When Cu1 Rh1 Zr2 (#11) is calculated with r2SCAN, with faces that a learned potential relaxed and DFT didn't, the energy of formation of a 5 nm nanocrystal based on surface slabs optimised with an ML potential instead of DFT is -0.245 eV atom⁻¹.

We ran r2SCAN, with faces that a learned potential relaxed and DFT didn't on Co3 Ga16 Y4 (#123) and found that its energy of formation of a 5 nm nanocrystal based on surface slabs optimised with an ML potential instead of DFT is -0.314 eV atom⁻¹.